First-principles data

| Formula | Space group | Case | Theory | Result |
|---|---|---|---|---|
| Ga3Co4Ta(100) | I4/mmm | 4.1 Å thick | r2SCAN | near-Fermi-level density of states (DOS, window half-width ≈ 0.2 eV) 0.565 states/eV per atom; spin polarization P close to the Fermi level -62.98 %; maximum local spin moment 1.411 μ_B |
| Al2Pd9Ti | P4/mmm | neutral antisite palladium on the aluminum sublattice (Pd_Al), 48-atom host supercell | HSE06 | near-Fermi-level density of states (DOS, window half-width ≈ 0.4 eV) 0.492 states/eV per atom |